Compound & Space group & Case & Method & Remark & Result \\
\hline
amorphous oxide of In and Zn in the atomic ratio 2:1 & - & In atom (bonded to 6 O; 3.66 Å from the defect) at interstitial H (charge -1; as H on metal; nearest metals Zn at 1.9 Å, In at 2.0 Å, Zn at 2.1 Å, Zn at 2.8 Å and In at 3.3 Å) & DFT (r2SCAN) & such values missed their lab check, which had only other elements; a learned potential made the glass; usually not the lowest form at this charge & C_Q(¹¹⁵In) -268 MHz; EFG asymmetry parameter η 0.44 \\
dangling bond on a Ga atom bonded to three N, with F added, near the interface of SiO$_{2}$ on GaN(1$\bar{1}$00) & - & within GaN, 0.6 Å from interface no. 1 & hybrid DFT (HSE06) & one site in one model; the site was built around H, so may be tight; a lower structure may be missing; not checked against measurements & energy of reaction for passivation, with the atomic chemical potential fixed by F$_{2}$ molecules and E$_{F}$ at the centre of the GaN band gap (negative if energy is released) -3.02 eV; passivation ΔE (exothermic negative) for reaction with HF giving off 1/2 H$_{2}$, Fermi level at gap center of GaN -0.12 eV \\
amorphous indium gallium zinc oxide with an atomic ratio of In:Ga:Zn = 1:3:6 & - & O atom (bonded to 2 Ga and 1 Zn; 3.76 Å from the defect) at interstitial H (charge -1; as a hydroxyl; nearest metals Zn at 2.4 Å, In at 2.6 Å, Ga at 2.6 Å, Ga at 2.6 Å and Zn at 2.7 Å) & DFT (r2SCAN) & not checked against measurements; a learned potential made the glass; metals trap two of the electrons, and in HSE06 such forms are almost never as stable as charge +1; without the cell's charged background, about 0.2 eV higher per unit of positive charge; with the core hole its sign may differ & initial-state chemical shift of the O 1s binding energy from its mean in the defect-free film 0.26 eV; initial-state contribution to the O 1s binding energy shift, referenced to the same atom with no defect present 0.06 eV \\
a free-standing (110) film of 6 cation layers cut from rutile (P42/mnm) TiO2 & - & 2×1 cell, bare, doped with 2 Dy for Ti and 1 O vacancy per 38 Å² cell, dopants in the second cation layer & r2SCAN+rVV10 & not checked against measurements & average change in bond vectors upon doping, cation layer 1 counted from the surface near the dopants 0.19 Å; average change in bond vectors upon doping, cation layer 2 counted from the surface near the dopants 1.07 Å; average change in bond vectors upon doping, cation layer 3 counted from the surface near the dopants 0.21 Å; average change in bond vectors upon doping, cation layer 4 counted from the surface near the dopants 0.07 Å; average change in bond vectors upon doping, cation layer 5 counted from the surface near the dopants 0.02 Å; average change in bond vectors upon doping, cation layer 6 counted from the surface near the dopants 0.01 Å \\
4H-silicon carbide & - & carbon-fluorine pair (C$_{\mathrm{Si}}$–F$_{\mathrm{C}}$), 4H polytype, charge +2, spin 1/2, on the hexagonal site of Si and the quasi-cubic site of C, about Cs symmetry, nucleus: F with 2 Si at 1.89 Å, part of the defect, 2.7 Å from the atom with the most spin & DD-PBE0 on HSE06 geometries & - & ¹⁹F isotropic hfc constant 528 MHz; anisotropic ¹⁹F hyperfine constant b (A∥ = a + 2b) 6.38 MHz; site spin magnetisation (Voronoi-cell integration) 0.028 electrons \\
initially bare TiN(100), then modified (N replaced by O: 2.8 per nm²) & - & recoil ejection of TiO from the surface, kick along the outward normal to the group TiO as a whole with ligands that it shared with its neighbours, which has 3 Ti-N, 1 Ti-O and 4 O-Ti bonds to the surface and whose Ti lies 0.22 Å below the highest atom, 0.71 nm² cell at 0 K, one trajectory after a recoil of 11.07 eV & r2SCAN molecular dynamics & - & restoring force on TiO at 103.59 fs 0.52 eV/Å; restoring force on TiO at 128.36 fs 0.15 eV/Å \\
LiF(100) & - & ligand transfer F* + SiCl(CH3)3 → Cl* + SiF(CH3)3, which hands Cl to a top Li atom (originally bonded to 5 F), 1.18 nm² cell & HSE06-D3(BJ)//r2SCAN+rVV10 & not checked against measurements & E$_{ads}$ before reaction (negative = bound) -0.59 eV; energy change from the separated reactants to the products as adsorbed, desorption not included 0.17 eV; energy of the separated products relative to the separated reactants, in the most stable surface configuration found -0.20 eV \\
hexagonal gallium nitride & - & beryllium-fluorine pair (Be$_{\mathrm{Ga}}$–F$_{\mathrm{N}}$), M$_{tot}$ = 1 μ_B at q = 0, M$_{tot}$ = 0 μ_B at q = -1 & hybrid DFT (HSE06) & one charge is never the lowest (negative U); such values missed their lab check & PL FWHM (0 K, hole capture, initial charge -1) 0.46 eV \\
sinoite (disilicon dinitride oxide) & - & manganese atom occupying a silicon lattice site (Mn$_{\mathrm{Si}}$), charge +1, spin 1, about C1 symmetry, nucleus: N with 1 Mn at 1.76 Å and 2 Si at 1.76 Å, 1.76 Å from the atom with the most spin, the lower in isotropic coupling's size of 2 such & hybrid DFT (HSE06) & the sign means little, as η is near 1 & ¹⁴N NQCC 1.79 MHz; EFG asymmetry parameter η 0.95 \\
α-cristobalite SiO2(101) with 4.9 single silanols per nm² & - & band of the symmetric C-H stretch of CH3 bonded to C (6 modes per cell) at the reacting site after the step O-H* + Hf(OiPr)4 → O-Hf(OiPr)3* + iPrOH, 1.6 nm² cell & DFT (PBEsol) & such values missed their lab check in r2SCAN+rVV10; another conformer than in r2SCAN+rVV10; the product may have lower forms & intensity-weighted average harmonic wavenumber 2944 cm-1 \\
Ni substituting for Ru at the Σ7 (321)[-111] symmetric tilt grain boundary in CsCl-type RuAl & - & 1.0 solute atoms per nm² & PBEsol + Landauer transport & the same calculation in r2SCAN missed its lab check on pure metals' clean boundaries; may not be converged & solute-induced increase in specific grain boundary resistance -0.15 fΩ m²; areal resistance 0.919 fΩ m²; R̄ 55.7 %; areal Landauer conductance 0.6057 ×10¹⁵ S/m² \\
antipolar orthorhombic (Pbca) ZrO2 with Mg on 6.25% of the cation sites and Nb on 12.5% of the cation sites & - & stress-free, one quasi-random Zr26Nb4Mg2O64 cell & r2SCAN+rVV10 & - & cell volume divided by the number of cation sites 33.12 Å^3 \\
amorphous oxide of Ga and Zn in the atomic ratio 1:1 & - & O atom (bonded to 4 Zn; 3.11 Å from the defect) at an O vacancy with one H 2.8 Å away (charge -1; as H on metal; the missing O was bonded to 2 Ga and 1 Zn; the metals nearest to the vacant site are Ga at 1.5 Å, Zn at 1.9 Å, Ga at 2.1 Å, Zn at 3.3 Å and Ga at 3.4 Å) & DFT (r2SCAN) & not checked against measurements; a learned potential made the glass; metals trap two of the electrons; without the cell's charged background, about 0.2 eV higher per unit of positive charge; with the core hole its sign may differ & initial-state chemical shift of the O 1s binding energy from its mean in the defect-free film -0.08 eV; initial-state contribution to the O 1s binding energy shift, referenced to the same atom with no defect present -0.21 eV \\
fluorinated ($\bar{1}$11) surface of monoclinic HfO$_{2}$ with 18.3 F atoms per nm² & - & etch step HBr(g) → Br (on 1 Hf) + H (on 1 O), with the surface's Hf-F and Hf-F formed, and O-Hf and Hf-F parted (HBr splitting its H-Br bond, starting over Hf and O), surface area of 1.31 nm² per cell & RPBE//r2SCAN+rVV10 & not checked against measurements; a higher saddle may lie on the way; the saddle covers only a later part of the step; the saddle covers only part of the step; the surface is metastable, as it has a lower form & reverse barrier -0.07 eV \\
transport of a substitutional Ti atom with an accompanying vacancy on the Rh sublattice along the Σ3 (112)[1$\bar{1}$0] symmetric tilt grain boundary of CsCl-prototype RhAl & - & - & DFT (r2SCAN) & not checked against measurements; a path might leave an antisite behind; not relaxed in its magnetic state & energy barrier to migration along [11$\bar{1}$] 3.78 eV; migration barrier along the easiest direction, referenced to bulk -0.61 eV; migration barrier in the easiest direction minus the bulk's, plus the segregation energy -1.57 eV \\
(001) silicon with Hf$_{0.5}$Zr$_{0.5}$O$_{2}$ over an interlayer of SiO$_{2}$ & - & O atom (bonded to 1 Si at 1.63 Å and 1 Zr at 1.94 Å with an angle of 130°; 3.1 Å from the defect's centre; 2.2 Å into the amorphous SiO2 from the SiO2/Hf0.5Zr0.5O2 interface nearest the channel's lower face) at interstitial H (charge -1; 2.5 Å into the amorphous SiO2 from the SiO2/Hf0.5Zr0.5O2 interface nearest the channel's lower face) in a stack & PBEsol ΔSCF on HSE06 geometries & atoms' shifts narrowly missed their lab check; one small model of the interface; atoms move off their sites; a final state kept from drawing electrons into an empty level & O 1s core-level shift relative to the mean binding energy inside the defect-free amorphous SiO$_{2}$ on the channel's upper face -1.38 eV; initial-state effect on the O 1s core-level shift relative to the mean O 1s line of pristine amorphous SiO$_{2}$ on the channel's upper face -0.57 eV; final-state (core-hole screening) term of the O 1s binding-energy shift relative to the average line in the amorphous SiO$_{2}$ on the channel's top face without the defect -0.81 eV \\
InGaZnO4 & P2/m & Ga on Zn's site next to Zn on Ga's site, with its cations ordered, net spin 1 μB at charge +1 and 0 μB at charge 0, in a metastable form at charge 0 & HISS & such values missed their lab check & reorganisation energy λ for q = +1, starting at the q = 0 equilibrium geometry 1.01 eV; electron–phonon coupling strength (Huang–Rhys factor) in charge state +1, from the geometry of charge state 0 31; effective vibrational energy ħΩ of the charge +1 state along the +1/0 configuration coordinate 28 meV; reorganisation energy λ for q = 0, starting at the q = +1 equilibrium geometry 1.32 eV; electron–phonon coupling strength (Huang–Rhys factor) in charge state 0, from the geometry of charge state +1 37; effective vibrational energy ħΩ of the charge 0 state along the +1/0 configuration coordinate 32 meV \\
diamond cubic Si & Fd-3m & C on Si's site next to interstitial Cl, net spin 1 μB at charge 0 and 0 μB at charge -1, in a metastable form at charge 0 & DD-r2SCAN & it has rearranged away from the named sites; such values missed their lab check & PL FWHM (0 K, hole capture, initial charge -1) 0.12 eV \\
diffusion of the pair of substitutional Sn and a vacancy on Si sites in bulk MnP-type NiSi & - & - & DFT (PBEsol) & not checked against measurements & migration energy (E$_{m}$) 1.53 eV \\
antipolar Pbca phase of Hf$_{0.5}$Zr$_{0.5}$O$_{2}$ & - & Hf$_{16}$Zr$_{16}$O$_{64}$ SQS supercell, one configuration, matched to the polar phase's (101) plane at -3% biaxial strain, own lowest-energy orientation & DFT (LDA) & not checked against measurements & energy relative to the polar orthorhombic Pca2_1 film -30.6 meV per formula unit \\
the reaction Ni(tmeda)(C2H5)Cl* + H* → Ni(tmeda)Cl* + C2H6* on Ni(111) & - & tmeda: tetramethylethylenediamine & r2SCAN+rVV10//rev-vdW-DF2 & the same calculation in rev-vdW-DF2 missed its lab check; the barrier may be far too high, as the path may not begin at the reactant's lowest pose; only an estimate, as no saddle converged; further bonds break past the saddle & barrier height from the separately adsorbed reactants 0.49 eV \\
clean (0001) surface of cobalt & - & band of the Co-S stretch of S bonded to C and three Co (mixed with the skeletal bend at S bonded to C and three Co; skeletal bend at Co bonded to 9 Co and S; the higher in wavenumber of 2 such; one mode per cell) at the reacting site after the step EtSH → SEt* + H* (EtSH dissociates at a bond to H), in-plane cell area of 0.8 nm² & DFT (PBEsol) & the product may have lower forms & d$_{avg}$ of the bonds involved in the stretching mode 2.137 Å \\
amorphous oxide of In and Ga in the atomic ratio 1:5 & - & Ga atom (with a share of the trapped electrons; neighbours O at 1.88, 1.96, 2.02 and 2.06 Å; nearest metal Ga at 2.63 Å; 1.71 Å from the defect) at an O vacancy (charge 0; the missing O was bonded to 3 Ga; nearest metals Ga at 1.5 Å, Ga at 1.7 Å, Ga at 1.9 Å, Ga at 3.6 Å and Ga at 3.6 Å) & DFT (r2SCAN) & not checked against measurements; a learned potential made the glass; with the core hole its sign may differ & initial-state chemical shift of the Ga 1s binding energy from its mean in the defect-free film 0.07 eV; initial-state contribution to the Ga 1s binding energy shift, referenced to the same atom with no defect present 0.26 eV \\
boron nitride & F$\bar{4}$3m, No. 216 & iron atom occupying a boron lattice site (Fe$_{\mathrm{B}}$), overall spin moment 0 μB when the defect charge is +1, 1 μB when it is 0, metastable arrangement when it is 0 & hybrid DFT (HSE06) & a lower electronic state was found; such values missed their lab check & reorganisation energy λ for q = +1, starting at the q = 0 equilibrium geometry 0.59 eV; electron–phonon coupling strength (Huang–Rhys factor) in charge state +1, from the geometry of charge state 0 7.4; effective vibrational energy ħΩ of the charge +1 state along the +1/0 configuration coordinate 68 meV; reorganisation energy λ for q = 0, starting at the q = +1 equilibrium geometry 0.60 eV; electron–phonon coupling strength (Huang–Rhys factor) in charge state 0, from the geometry of charge state +1 7.3; effective vibrational energy ħΩ of the charge 0 state along the +1/0 configuration coordinate 70 meV \\